Q: What does r²SCAN give for TaNbWC3 (P3m1) (-2.25% uniaxial strain along [0001], other dimensions held)?
A: The mean distance to the nearest neighbour is 2.192 Å, the shortest distance from W to its first shell of neighbours is 2.170 Å and the longest distance from W to its first shell of neighbours is 2.188 Å.

Task: estimate the r2SCAN+D3(BJ) result for W2MoReS8 (P-6m2) (+1.5% shear strain between [1-100] and [11-20]).
Answer: mean distance to the nearest neighbour 2.395 Å, shortest distance from Mo to its first shell of neighbours 2.397 Å and longest distance from Mo to its first shell of neighbours 2.409 Å

Task: estimate the PBE result for a sheet of SnGeO2.
Answer: mean distance to the nearest neighbour 2.001 Å, height between the outermost atoms 2.285 Å, lattice constant a 3.181 Å, lattice constant b 4.898 Å and mean distance from the O site to its first shell of neighbours 2.254 Å

Task: estimate the PBE+D3(BJ) result for BiSb$_3$Se$_2$Te$_4$ (Cm) (+2.25% strain along [010], no Poisson relaxation).
Answer: mean distance to the nearest neighbour 2.965 Å, shortest distance from Sb to its first shell of neighbours 2.795 Å and longest distance from Sb to its first shell of neighbours 3.136 Å

Q: What does PBEsol give for Ti$_2$Ag (I4/mmm) (under biaxial strain of +2% in the (001) plane, other dimensions fixed)?
A: The mean distance to the nearest neighbour is 2.838 Å, the shortest distance from Ag to its first shell of neighbours is 2.922 Å and the longest distance from Ag to its first shell of neighbours is 2.957 Å.

Task: estimate the r²SCAN result for Sc$_3$GaN$_4$ (P4/mmm) (sheared by +3.6% between the [100] and [001] axes).
Answer: mean distance to the nearest neighbour 2.168 Å, shortest distance from Ga to its first shell of neighbours 2.151 Å and longest distance from Ga to its first shell of neighbours 2.228 Å

Task: estimate the PBEsol result for Li$_4$YTaO$_6$ (C2) (+2.4% strain along [100], no Poisson relaxation).
Answer: mean distance to the nearest neighbour 2.049 Å, shortest distance from O to its first shell of neighbours 1.991 Å and longest distance from O to its first shell of neighbours 2.452 Å

Task: estimate the PBEsol result for Si$_2$CGe (Cm) (under biaxial strain of +2% in the (010) plane, other dimensions fixed).
Answer: mean distance to the nearest neighbour 2.065 Å, shortest distance from Ge to its first shell of neighbours 2.296 Å and longest distance from Ge to its first shell of neighbours 2.445 Å

Q: What does r²SCAN give for ZrNb$_2$N$_3$ (P$\bar{3}$m1) (in the unit cell of TaNb$_2$N$_3$)?
A: The mean distance to the nearest neighbour is 2.198 Å and the mean distance from the Zr site to its 6 nearest neighbours is 2.236 Å.

Task: estimate the PBE result for Gd$_2$CoGa$_4$Al$_4$ (P4/mmm) (sheared by +2.4% between the [110] and [001] axes).
Answer: mean distance to the nearest neighbour 2.733 Å, shortest distance from Co to its first shell of neighbours 2.472 Å and longest distance from Co to its first shell of neighbours 2.510 Å

Task: estimate the r²SCAN result for cesium tetrabromozincate (Cs$_2$ZnBr$_4$) (Pnma) (+1.5% strain along [010], no Poisson relaxation).
Answer: mean distance to the nearest neighbour 2.781 Å, shortest distance from Zn to its first shell of neighbours 2.408 Å and longest distance from Zn to its first shell of neighbours 2.415 Å

Q: What does PBE give for SmPtSi$_3$ (I4mm) (under biaxial strain of -1.5% in the (001) plane, other dimensions fixed)?
A: The mean distance to the nearest neighbour is 2.537 Å, the shortest distance from Sm to its first shell of neighbours is 3.116 Å and the longest distance from Sm to its first shell of neighbours is 3.409 Å.

Q: What does PBE give for Ga$_2$Al$_3$P$_3$As$_2$ (R3m) (under biaxial strain of +1.5% in the (0001) plane, other dimensions fixed)?
A: The mean distance to the nearest neighbour is 2.425 Å, the shortest distance from Ga to its first shell of neighbours is 2.402 Å and the longest distance from Ga to its first shell of neighbours is 2.500 Å.

Q: What does PBEsol give for Ti2WNiSi4 (Pm) (-3% biaxial strain in the (100) plane, other dimensions held)?
A: The mean distance to the nearest neighbour is 2.363 Å, the shortest distance from Ni to its first shell of neighbours is 2.268 Å and the longest distance from Ni to its first shell of neighbours is 2.860 Å.

Q: What does PBEsol give for Pb$_2$HfGeSi$_2$N$_8$ (Cm) (in the unit cell of Sn$_2$HfGeSi$_2$N$_8$)?
A: The mean distance to the nearest neighbour is 1.885 Å and the mean distance from the Pb site to its 6 nearest neighbours is 2.211 Å.

Q: What does PBE give for fluorite-type magnesium fluoride (-3% strain along [110], no Poisson relaxation)?
A: The mean distance to the nearest neighbour is 2.117 Å, the shortest distance from F to its first shell of neighbours is 2.117 Å and the longest distance from F to its first shell of neighbours is 2.157 Å.

Task: estimate the PBEsol result for CaPbHf$_2$O$_6$ (P4/mmm) (in the unit cell of SrPbHf$_2$O$_6$).
Answer: mean distance to the nearest neighbour 2.221 Å and mean distance from the Ca site to its 12 nearest neighbours 2.876 Å

Task: estimate the PBEsol result for TaNbCN (P3m1) (-3.6% biaxial strain in the (10-10) plane, other dimensions held).
Answer: mean distance to the nearest neighbour 1.972 Å, shortest distance from N to its first shell of neighbours 1.975 Å and longest distance from N to its first shell of neighbours 2.028 Å

Task: estimate the PBE result for Sc$_5$In$_3$N$_8$ (Pmm2) (+2.4% strain along [010], no Poisson relaxation).
Answer: mean distance to the nearest neighbour 2.269 Å, shortest distance from N to its first shell of neighbours 2.219 Å and longest distance from N to its first shell of neighbours 2.420 Å

Q: What does PBEsol give for strontium hafnate (SrHfO$_3$) (R3m) (under 20 GPa pressure) (remark: doubtful)?
A: The mean distance to the nearest neighbour is 2.153 Å, the shortest distance from Sr to its first shell of neighbours is 2.809 Å and the longest distance from Sr to its first shell of neighbours is 2.817 Å.

Task: estimate the PBE result for a sheet of HfTaSe4 (-1.5% biaxial strain in its plane).
Answer: mean distance to the nearest neighbour 2.620 Å, height between the outermost atoms 3.303 Å, shortest distance from Hf to its first shell of neighbours 2.659 Å and longest distance from Hf to its first shell of neighbours 2.662 Å

Task: estimate the PBE result for titanium orthosilicate (TiSiO$_4$) (P$\bar{3}$m1) (in the unit cell of GeSiO$_4$).
Answer: mean distance to the nearest neighbour 1.659 Å and mean distance from the Ti site to its 4 nearest neighbours 1.743 Å

Q: What does LDA give for SnSi2 (P3m1) (on the lattice of GeSi2)?
A: The mean distance to the nearest neighbour is 2.321 Å and the mean distance from the Sn site to its 4 nearest neighbours is 2.420 Å.

Q: What does PBEsol give for a 2D sheet of SnSSe (+1.6% in-plane biaxial strain)?
A: The mean distance to the nearest neighbour is 2.640 Å, the height between the outermost atoms is 3.019 Å, the shortest distance from S to its first shell of neighbours is 2.611 Å and the longest distance from S to its first shell of neighbours is 2.611 Å.

Q: What does PBEsol give for NiAuSn$_8$ (C222) (under biaxial strain of +3% in the (001) plane, other dimensions fixed)?
A: The mean distance to the nearest neighbour is 2.747 Å, the shortest distance from Au to its first shell of neighbours is 2.897 Å and the longest distance from Au to its first shell of neighbours is 2.936 Å.

Q: What does PBEsol give for Co$_3$NiGeSi$_3$ (R3) (sheared by +1.5% between the [11$\bar{2}$0] and [1$\bar{1}$00] axes)?
A: The mean distance to the nearest neighbour is 2.314 Å, the shortest distance from Co to its first shell of neighbours is 2.290 Å and the longest distance from Co to its first shell of neighbours is 2.787 Å.

Task: estimate the PBEsol result for MgLi (R$\bar{3}$m) (in the unit cell of MgAg).
Answer: mean distance to the nearest neighbour 2.883 Å and mean distance from the Li site to its 12 nearest neighbours 2.947 Å

Task: estimate the LDA result for CaAgAs (P6$_3$/mmc) (in the unit cell of SrAgAs).
Answer: mean distance to the nearest neighbour 2.804 Å and mean distance from the Ca site to its 12 nearest neighbours 3.279 Å

Task: estimate the PBE result for SrCaVO4 (I4mm) (+4.5% shear strain between [001] and [110]).
Answer: mean distance to the nearest neighbour 2.063 Å, shortest distance from O to its first shell of neighbours 1.887 Å and longest distance from O to its first shell of neighbours 2.077 Å

Task: estimate the PBEsol result for HfPtSi (Pnma) (under biaxial strain of +1.5% in the (001) plane, other dimensions fixed).
Answer: mean distance to the nearest neighbour 2.566 Å, shortest distance from Pt to its first shell of neighbours 2.477 Å and longest distance from Pt to its first shell of neighbours 3.101 Å

Task: estimate the r²SCAN result for NbWO4 (Pmn21) (+3% shear strain between [100] and [001]).
Answer: mean distance to the nearest neighbour 1.985 Å, shortest distance from O to its first shell of neighbours 1.962 Å and longest distance from O to its first shell of neighbours 2.083 Å

Task: estimate the PBEsol result for a 2D sheet of VNi$_3$Te$_8$ (+2.25% in-plane biaxial strain).
Answer: mean distance to the nearest neighbour 2.557 Å, height between the outermost atoms 3.237 Å, shortest distance from Ni to its first shell of neighbours 2.525 Å and longest distance from Ni to its first shell of neighbours 2.585 Å